DFT results

substrate-free Hf0.5Zr0.5O2 film 6 cation layers thick, cut parallel to the (101) plane of the tetragonal P42/nmc crystal, indexed on a 3.6 × 3.6 × 5.2 Å cell, Hf and Zr in alternate planes, bare, doped with 1 Ti for Hf per 45 Å² cell, dopants in the second cation layer | LDA on r2SCAN+rVV10 geometries (remark: not checked against measurements) | solution energy relative to rutile TiO2 and monoclinic HfO2 0.071 eV per Ti | doping-induced shift of the dopant-side vacuum level relative to the far-side vacuum level 0.05 eV
substrate-free ZrO2 film 6 cation layers thick, cut parallel to the (101) plane of the tetragonal P42/nmc crystal, indexed on a 3.6 × 3.6 × 5.2 Å cell, bare, doped with 1 Ti for Zr per 45 Å² cell, dopants in the middle layers | one-shot HSE06 on r2SCAN+rVV10 orbitals and geometries (remark: not checked against measurements) | solution energy relative to rutile TiO2 and monoclinic ZrO2 0.301 eV per Ti
freestanding (-111)-oriented monoclinic HfO2 (P21/c) thin film with a thickness of 6 cation layers, bare, doped with 1 Ti for Hf per 44 Å² cell, dopants in the second cation layer | r2SCAN on r2SCAN+rVV10 geometries (remark: not checked against measurements) | solution energy relative to rutile TiO2 and monoclinic HfO2 0.339 eV per Ti | doping-induced shift of the dopant-side vacuum level relative to the far-side vacuum level 0.04 eV